crystal, method, remark, result
single Ti atom adsorbed on a two-monolayer pseudomorphic Ti film on Ta(110), GGA-PBEsol, the added element's arrangement is assumed, distance to the nearest Ti atom (at its lowest site) 2.20 Å; height above the clean surface's outermost atom (at its lowest site) 1.83 Å; magnitude of its Hirshfeld spin moment (at its lowest site) 1.06 μB
Rh monomer on the bare TiN(111) surface with Ti termination, rev-vdW-DF2, the program warned about an electronic state, distance to the nearest Ti atom (at the easiest hop's saddle) 2.34 Å; height above the clean surface's outermost atom (at the easiest hop's saddle) 1.82 Å; Bader charge (at the easiest hop's saddle) -1.09 e; magnitude of its Hirshfeld spin moment (at the easiest hop's saddle) 0.04 μB
a single Mo adatom on Ti(0001), GGA-PBEsol, the program warned about an electronic state; functionals disagree on its spin, distance to the nearest Ti atom (at its lowest site) 2.36 Å; height above the clean surface's outermost atom (at its lowest site) 1.51 Å; magnitude of its Hirshfeld spin moment (at its lowest site) 0.00 μB